Computed values

rock-salt PbSe in Fm-3m, no. 225, neutral Se-on-Pb antisite defect (Se_{Pb}), 32 atoms per supercell
functional: DFT (PBE)
mean radial displacement of the defect's first coordination shell (positive outward): -0.049 Å
greatest distance moved by any host atom: 0.049 Å

alpha-SnO, atomically thin sheet, 3-layer
functional: PBE+D3(BJ)
electron affinity χ: 3.8 eV
measured: SnO (P4/nmm): electron affinity = 3.8 eV (printed film about 4 nm thick, UPS)

C1 Ge6 Si7 in P1, no. 1, neutral vacancy on the Si sublattice (V_{Si}) (site 5 of 7), 28 atoms per supercell
functional: GFN1-xTB (tight binding)
N(E) within ~0.4 eV of EF: 0.307 states/eV per atom

ZnGeAs2, (110) film, about 8 Å thick, with P for the outermost As
functional: DFT (LDA)
electron affinity χ: 4.9 eV